| formula | space group | method | surface energy [J/m2] |
|---|---|---|---|
| Janus SnSeS (10-13) | - | r²SCAN+rVV10 | 0.36 |
| SnV2O6 (11-22) | P-31m | r2SCAN | 0.77 |
| Nd2Al3Si (11-21) | P6/mmm | r2SCAN | 1.27 |
| ThMnCo4 (10-11) | P-6m2 | r2SCAN | 1.99 |